{"formula": "cubic copper", "sg": "Fm-3m, no. 225", "case": "silicon impurity atom on the (111) facet, Si adsorbed at a terrace fcc site, one atom every 7.6 Å along the step direction, unreconstructed stepped (332) surface with 11.7 Å wide terraces separated by close-packed, {111}-microfaceted B steps", "xc": "GGA-PBEsol", "height relative to the unrelaxed terrace [angstrom]": 1.65, "minimum Si-Cu distance [angstrom]": 2.28}
{"formula": "gallium arsenide", "case": "O(i) defect, lowest-energy configuration for each charge state", "xc": "HSE06 hybrid DFT", "relaxation volume in charge state 0 [Å3]": 13.5, "minimum dE_f/dε over defect orientations for biaxial tensile strain in the (001) plane, charge state 0 [meV/%]": -75, "max. slope of formation energy vs. (001) biaxial tensile strain across orientational variants of the defect, charge 0 [meV/%]": -64, "rate of change of the formation energy with uniaxial-stress tensile strain along [110], q = 0, lowest value over orientations [meV/%]": -73, "highest slope of formation energy vs. tensile strain among defect orientations, uniaxial stress along [110], charge 0 [meV/%]": 2}
{"formula": "gas-phase reaction SiMe3(OtBu) → SiMe3(OH) + Me2C=CH2", "xc": "transition-state theory on CCSD(T)//PBE0-D3(BJ)", "remark": "not checked against measurements", "log10 of the high-pressure-limit unimolecular rate constant k∞ in s⁻¹ at 200 °C": -13.4, "log10 of the high-pressure-limit unimolecular rate constant k∞ in s⁻¹ at 300 °C": -8.6, "log10 of the high-pressure-limit unimolecular rate constant k∞ in s⁻¹ at 400 °C": -5.2}
{"formula": "the reaction NH2* + O* → NH* + OH* on Si-terminated CoSi2(111)", "xc": "harmonic transition-state theory on optB88-vdW//rev-vdW-DF2", "remark": "the same calculation in rev-vdW-DF2 missed its lab check on barriers; a lower minimum lies just before the saddle", "200 °C forward rate constant per site at unit coverages, log10(k/s⁻¹)": 8.7, "300 °C forward rate constant per site at unit coverages, log10(k/s⁻¹)": 9.7, "400 °C forward rate constant per site at unit coverages, log10(k/s⁻¹)": 10.1}